Computed values

PBE run on Li₂ScSbS₄ (space group C2/m, no. 12) finished: formation energy = -1.22 eV per atom
PBE run on cubic strontium chloride, biaxially strained by -2% in the (001) plane finished: static dielectric constant = 7.9 [experiment: unstrained SrCl2 (Fm-3m): static permittivity 9.19 (298 K)]
LDA run on GeSi7C8 (space group P3m1) finished: computed band gap = 1.48 eV
PBE run on Ta2WMoS8 (space group Pmm2) finished: density of states within about 0.4 eV of the Fermi level = 0.330 states/eV per atom